First-principles data

compound & case & functional & remark & energy of the transition state less that on the clean surface, both relative to the gas [eV] \\
\hline
CH₃OH* dissociating to CH₃* + OH* on Ru(101̄5) carrying 1.8 preadsorbed ethylbenzene per square nanometre & 1.69 nm² cell, PhEt: ethylbenzene & r2SCAN+rVV10//rev-vdW-DF2 & the same calculation in rev-vdW-DF2 missed its lab check on clean surfaces' barriers; the clean surface was searched harder than the layer; only an estimate, as no saddle converged; the clean surface's cell may differ in width & 0.82 \\
reaction Rh(EtCp)(cod)* + O* → Rh(cyclo[C(CHCH3)CHCHCHCH])(cod)* + OH* on Rh(111) precovered with 7.6 O per nm² & 1.57 nm² cell, cod: 1,5-cyclooctadiene & RPBE//rev-vdW-DF2 & the layer has a lower arrangement that the search missed; the search may have missed a lower arrangement of the layer; it binds differently on the clean surface; the clean surface's cell may differ in width & 0.48 \\